DFT results

Q: What does rVV10 give for trigonal Sn<sub>2</sub>S<sub>2</sub>SeTe in P3m1 (+1% uniaxial deformation along [1-100], cell otherwise fixed) (remark: without LO-TO splitting)?
A: The ω<sub>max</sub>(Γ) is 279 cm-1.

Q: What does HSE06 give for AlB2-type hafnium diboride in P6/mmm (+2% uniaxial deformation along [1-100], cell otherwise fixed) (remark: without LO-TO splitting)?
A: The ω<sub>max</sub>(Γ) is 822 cm-1.

Task: estimate the r2SCAN result for tetragonal NbAu<sub>3</sub> in P4/nmm (remark: without LO-TO splitting).
Answer: ω<sub>max</sub>(Γ) 172 cm-1

Q: What does PBEsol give for orthorhombic FrNiH in Cmcm (remark: without LO-TO splitting)?
A: The ω<sub>max</sub>(Γ) is 1500 cm-1.

Q: What does r2SCAN+D3(BJ) give for monoclinic Bi<sub>2</sub>InO<sub>4</sub>F in C2/m (remark: without LO-TO splitting)?
A: The ω<sub>max</sub>(Γ) is 523 cm-1.

Task: estimate the MACE-MPA-0 (machine-learned potential) result for trigonal MgBe<sub>5</sub>S<sub>2</sub>Te<sub>4</sub> in P3m1 (remark: without LO-TO splitting).
Answer: ω<sub>max</sub>(Γ) 574 cm-1

Task: estimate the vdW-DF-C09 result for NaBaBi in F-43m (remark: without LO-TO splitting).
Answer: ω<sub>max</sub>(Γ) 137 cm-1

Task: estimate the AM05 result for cubic Ta<sub>2</sub>WCu in Fm-3m (remark: without LO-TO splitting).
Answer: ω<sub>max</sub>(Γ) 188 cm-1

Task: estimate the SevenNet-0 (machine-learned potential) result for tetragonal CaCu<sub>2</sub>SiSe<sub>4</sub> in I-42m (in the unit cell of CaCu<sub>2</sub>SiS<sub>4</sub>) (remark: without LO-TO splitting).
Answer: ω<sub>max</sub>(Γ) 456 cm-1

Q: What does PBEsol give for tetragonal Sr<sub>2</sub>Ca<sub>2</sub>Ru<sub>4</sub>SiGe<sub>3</sub> in I4mm (remark: without LO-TO splitting)?
A: The ω<sub>max</sub>(Γ) is 371 cm-1.

Task: estimate the PBEsol result for monoclinic BaPd<sub>2</sub>Sn<sub>2</sub> in C2/m (under uniaxial strain of +2.4% in the [100] direction) (remark: without LO-TO splitting).
Answer: ω<sub>max</sub>(Γ) 187 cm-1

Q: What does vdW-DF-cx give for Sr2Zn3 in P-3m1 (remark: without LO-TO splitting)?
A: The ω<sub>max</sub>(Γ) is 273 cm-1.

Task: estimate the SevenNet-l3i5 (machine-learned potential) result for rhombohedral V<sub>2</sub>WTi<sub>2</sub> in R-3m (remark: without LO-TO splitting).
Answer: ω<sub>max</sub>(Γ) 232 cm-1

Task: estimate the SevenNet-0 (machine-learned potential) result for hexagonal CeNiAs in P6<sub>3</sub>/mmc (remark: without LO-TO splitting).
Answer: ω<sub>max</sub>(Γ) 249 cm-1

Q: What does PBEsol give for Zn4SSeTe2 in R3m, #160 (remark: without LO-TO splitting)?
A: The ω<sub>max</sub>(Γ) is 303 cm-1.

Q: What does r2SCAN give for Li3Lu2ScPt3Sn3 in Imm2 (on the lattice of Li3Lu2ScPt3Ge3) (remark: without LO-TO splitting)?
A: The ω<sub>max</sub>(Γ) is 411 cm-1.

Task: estimate the r2SCAN result for tetragonal calcium metatantalate (CaTa<sub>2</sub>O<sub>6</sub>) in P4/mmm (in the unit cell of SrTa<sub>2</sub>O<sub>6</sub>) (remark: without LO-TO splitting).
Answer: ω<sub>max</sub>(Γ) 884 cm-1

Q: What does PBEsol give for tetragonal CdPb<sub>2</sub>SeTe<sub>2</sub> in I-4m2 (remark: without LO-TO splitting)?
A: The ω<sub>max</sub>(Γ) is 143 cm-1.

Task: estimate the MACE-MPA-0 (machine-learned potential) result for tetragonal distrontium silicate (Sr<sub>2</sub>SiO<sub>4</sub>) in I4/mmm (remark: without LO-TO splitting).
Answer: ω<sub>max</sub>(Γ) 579 cm-1

Q: What does r2SCAN give for Mg4P6As12S in I-43m (remark: without LO-TO splitting)?
A: The ω<sub>max</sub>(Γ) is 425 cm-1.

Task: estimate the PBEsol result for tetragonal ZrTiPd in P4/nmm (remark: without LO-TO splitting).
Answer: ω<sub>max</sub>(Γ) 289 cm-1

Task: estimate the PET-MAD-S 1.6 (machine-learned potential) result for hexagonal Ba<sub>3</sub>SrGa<sub>4</sub>Si<sub>4</sub> in P-6m2 (under uniaxial strain of -1.5% in the [0001] direction) (remark: without LO-TO splitting).
Answer: ω<sub>max</sub>(Γ) 351 cm-1

Q: What does PBEsol give for rhombohedral CdZn<sub>3</sub>SeTe<sub>3</sub> in R3m (under 2 GPa pressure) (remark: without LO-TO splitting)?
A: The ω<sub>max</sub>(Γ) is 229 cm-1.

Q: What does r2SCAN give for rhombohedral Pb<sub>6</sub>CdSTe<sub>6</sub> in R3m (ε<sub>biax</sub> = -0.75% in the (0001) plane) (remark: without LO-TO splitting)?
A: The ω<sub>max</sub>(Γ) is 191 cm-1.